First-principles data

compound & symmetry & method & result \\
\hline
C$_8$H$_3$B$_2$Br$_4$MnO$_3$ & P$\bar{1}$, no. 2 & r2SCAN+rVV10 & nearest-neighbour bond length d(H–C) 1.08 angstrom; nearest-neighbour bond length d(C–O) 1.15 angstrom; shortest C–C distance 1.40 angstrom; nearest-neighbour bond length d(B–C) 1.53 angstrom; nearest-neighbour bond length d(Mn–C) 1.78 angstrom; nearest-neighbour bond length d(B–Br) 1.91 angstrom \\
Cs$_2$Ac$_2$NpSe$_6$ & C2/m, no. 12 & r2SCAN+rVV10 & nearest-neighbour bond length d(Np–Se) 2.85 angstrom; nearest-neighbour bond length d(Ac–Se) 3.10 angstrom; nearest-neighbour bond length d(Cs–Se) 3.63 angstrom \\
CaBi$_2$ & Cmcm, no. 63 & r2SCAN+rVV10 & shortest Bi–Bi distance 3.15 angstrom; nearest-neighbour bond length d(Ca–Bi) 3.33 angstrom \\
Ba5PdI4 & C2/m & r2SCAN+rVV10 & nearest-neighbour bond length d(Ba–Pd) 3.00 angstrom; nearest-neighbour bond length d(Ba–I) 3.50 angstrom \\
Pd$_2$PtAs & Cmcm, no. 63 & r2SCAN meta-GGA & nearest-neighbour bond length d(Pt–As) 2.51 angstrom; nearest-neighbour bond length d(Pd–As) 2.56 angstrom \\
RbUTiTe$_5$ & Pmma, no. 51 & r2SCAN+rVV10 & nearest-neighbour bond length d(Ti–Te) 2.77 angstrom; shortest Te–Te distance 3.06 angstrom; nearest-neighbour bond length d(U–Te) 3.08 angstrom; nearest-neighbour bond length d(Rb–Te) 3.86 angstrom \\
La2BeSb4 & P-4m2 & r2SCAN+rVV10 & nearest-neighbour bond length d(Be–Sb) 2.53 angstrom; shortest Sb–Sb distance 3.08 angstrom; nearest-neighbour bond length d(La–Be) 3.24 angstrom \\
VPd$_6$Hg & P4/mmm, no. 123 & r2SCAN meta-GGA & shortest Pd–Pd distance 2.70 angstrom; nearest-neighbour bond length d(V–Pd) 2.70 angstrom; nearest-neighbour bond length d(Pd–Hg) 2.78 angstrom \\
C$_{20}$H$_{11}$Br$_2$NO$_2$ & P$\bar{1}$, no. 2 & r2SCAN+rVV10 & nearest-neighbour bond length d(C–H) 1.08 angstrom; nearest-neighbour bond length d(C–O) 1.20 angstrom; nearest-neighbour bond length d(C–N) 1.34 angstrom; shortest C–C distance 1.36 angstrom; nearest-neighbour bond length d(C–Br) 1.89 angstrom \\
Tl2ZnPu3O12 & C2/m & r2SCAN meta-GGA & nearest-neighbour bond length d(Pu–O) 1.84 angstrom; nearest-neighbour bond length d(Zn–O) 2.05 angstrom; nearest-neighbour bond length d(Tl–O) 2.83 angstrom \\
Sr$_2$VO$_3$(PO$_4$) & Cm, no. 8 & r2SCAN meta-GGA & nearest-neighbour bond length d(P–O) 1.52 angstrom; nearest-neighbour bond length d(V–O) 1.67 angstrom; nearest-neighbour bond length d(Sr–O) 2.45 angstrom \\
ThPuO$_4$ & R$\bar{3}$m, no. 166 & r2SCAN+U & nearest-neighbour bond length d(Pu–O) 2.36 angstrom; nearest-neighbour bond length d(Th–O) 2.39 angstrom \\
Ti3BBi & Cmcm & r2SCAN meta-GGA & nearest-neighbour bond length d(Ti–B) 2.21 angstrom; nearest-neighbour bond length d(Ti–Bi) 2.89 angstrom \\
K$_4$CdAsP & R3m, no. 160 & r2SCAN+rVV10 & nearest-neighbour bond length d(Cd–P) 2.39 angstrom; nearest-neighbour bond length d(Cd–As) 2.48 angstrom; nearest-neighbour bond length d(K–P) 3.22 angstrom; nearest-neighbour bond length d(K–As) 3.28 angstrom \\
Mg$_2$V$_3$O$_8$ & C2/m, no. 12 & r2SCAN+U & nearest-neighbour bond length d(V–O) 1.84 angstrom; nearest-neighbour bond length d(Mg–O) 2.05 angstrom \\
NiPtCu$_6$ & P4/mmm, no. 123 & r2SCAN meta-GGA & shortest Cu–Cu distance 2.50 angstrom; nearest-neighbour bond length d(Ni–Cu) 2.50 angstrom; nearest-neighbour bond length d(Pt–Cu) 2.57 angstrom \\